DFT results

At the MACE-MPA-0 (machine-learned potential) level, ordered Al2Hf0.5Zr0.5O5 in Amm2 shows a Debye temperature from elastic wave velocities of 554.2 K.

At the PET-OMat-S (machine-learned potential) level, GaInScN3 in P3m1 shows a lowest zone-centre optic mode frequency (negative when imaginary) of 98.31 1/cm.

At the r²SCAN level, the (0001) facet of ordered Si0.5Ge0.5 in R-3m (H-terminated 19.4 Å slab) (remark: doubtful: it includes the strain energy of another functional's geometry) shows a surface energy γ relative to the bulk crystal and gas-phase H2 of 0.287 J m-2.

According to PBE+D3(BJ), NbSSe in Cm has a density of states within about 0.4 eV of the Fermi energy of 0.665 states/eV per atom.

According to PBEsol+D3, a sheet of Al2SeS in P-3m1 (1 layer) has a cleavage energy E_cl of 0.28 J m-2.

At the GGA-PBE level, a neutral Si-on-Pt antisite (Si_Pt) in PtSi4 in P4/nbm (40-atom simulation cell) shows an average outward movement of the atoms coordinating the defect site of 0.092 angstrom and a largest displacement of a host atom of 0.103 angstrom.

According to HSEsol, the (0001) facet of 4H-Ge (H-terminated 6.7 Å slab) has a calculated direct band gap of 1.443 eV.

At the SevenNet-0 (machine-learned potential) level, SnCuAg2 in Pmn21 shows a compression modulus of 87 GPa.

According to MACE-MPA-0 (machine-learned potential), Co3Mn3AsP2 in P-62m has a mean atomic volume of 12.0 Å³/atom.

According to GGA-PBE, N substituting for O (next to 2 Ir and 1 Ti) in TiIrO4 in Cmmm (12.5% N) has a density of states within about 0.4 eV of the Fermi energy of 0.283 states/eV per atom.

At the optB88-vdW level, TlSe-type InTlTe2 in I4/mcm (remark: doubtful: the cell's symmetry or starting geometry may have kept it from a lower structure) shows a density of states within about 0.2 eV of the Fermi energy of 0.332 states/eV per atom.

At the GGA-PBEsol level, the (100) facet of In3Sc2YN6 in C2/m (20.9 Å thick layer) shows a surface energy of 1.20 J m-2.